* Ag4GaAl3 (C2/m): r2SCAN density of states at the Fermi energy 0.30 per eV per atom
* tetragonal MnSb2Sr (P4/nmm, tetragonal): r²SCAN+rVV10 density of states at the Fermi energy 0.15 per eV per atom
* orthorhombic AuGe3Te4 (Imm2, orthorhombic): r²SCAN+rVV10 density of states at the Fermi energy 0.30 per eV per atom
* orthorhombic Cu5Pd6Y (Cmmm, orthorhombic): r2SCAN density of states at the Fermi energy 0.24 per eV per atom
* rhombohedral Al3IrZr2 (R-3m, rhombohedral): r2SCAN density of states at the Fermi energy 0.51 per eV per atom
* Nb2Se3 (P3m1): r²SCAN+rVV10 density of states at the Fermi energy 0.46 per eV per atom
* tetragonal B2MgRu2 (P4/mbm, tetragonal): r2SCAN density of states at the Fermi energy 0.39 per eV per atom
* cubic ordered Ca2Mg0.5Zn0.5 (F-43m, cubic): r2SCAN density of states at the Fermi energy 0.81 per eV per atom